DFT results

Task: estimate the DFT (r2SCAN) result for oxygen vacancy near the a-ZrO2/a-Al2O3 interface (0.9 angstroms inside the Al2O3 (amorphous) from interface 1) (remark: one site in one model; includes a wider rearrangement of the stack; a lower structure may be missing; the same calculation in HSE06 missed its lab check).
Answer: (+2/0) charge transition level above the VBM of amorphous ZrO2 3.29 eV